Calculated properties

RbKAuAs (P2_1/m) (-2.25% biaxial strain in the (010) plane, other dimensions held) was studied in GGA-PBEsol (remark: doubtful), where its relative permittivity εr (electronic contribution, averaged over directions) equals 7.363 and its zero-frequency electronic refractive index (directional average) equals 2.713.

AlPSe3 (C2/m) was studied in r²SCAN+D3(BJ), where its V/N equals 25.6 Å3/atom.

InGa2AlSb4 (I-4) was studied in r²SCAN (remark: without LO-TO splitting), where its highest phonon wavenumber at q = 0 (without LO–TO splitting) equals 301 1/cm.

Y6Zn3AlGa2 (Immm) (+1.2% uniaxial strain along [001]) was studied in r²SCAN, where its softest optical mode frequency at q = 0 (negative if unstable) equals 55.85 1/cm.

La3Tl2Ga (P-3m1) was studied in HSE06, where its V/N equals 30.0 Å3/atom.

Ba2ZnIn (Fm-3m) was studied in r²SCAN, where its V/N equals 36.7 Å3/atom.

Within HSE06, Ru3WO8 (Immm) is found to have a formation energy per atom of -1.32 eV/atom.

In2Ga2BAs5 (I-4m2) (+3% uniaxial strain along [110]) was studied in GGA-PBEsol, where its strain energy Es equals 4.250 meV atom⁻¹ and its uniaxial normal stress (compression negative) equals 2.087 GPa.

Pb3Zn2Te5 (C2/m) was studied in GGA-PBEsol, where its VRH shear modulus G equals 13.62 GPa, its Hill-averaged Young's modulus equals 37.06 GPa, its Hill-averaged Poisson ratio equals 0.361, its longitudinal wave velocity of the polycrystalline aggregate equals 2.796 km/s, its speed of sound (shear waves, polycrystal) equals 1.305 km/s and its Debye characteristic temperature from elastic data equals 142.6 K.

Within GGA-PBEsol, L12 ZrRh3 (Pm-3m) is found to have a density of states N(E) averaged over approximately EF ± 0.2 eV of 0.894 states/eV per atom, a Fermi velocity averaged over the Fermi surface of 4.363 10⁵ m/s, a direction-averaged Drude plasma frequency of 6.123 eV and a ρ0λ averaged over transport directions of 7.086 10⁻¹⁶ Ω m².

Within HSE12s, Ba4Mg2PtAuSn4 (Imm2) is found to have a calculated bandgap of 0.00 eV.

Within GGA-PBEsol, Mg2CdZn2Se5 (I-4m2) is found to have a total (electronic + ionic) dielectric constant of 9.2.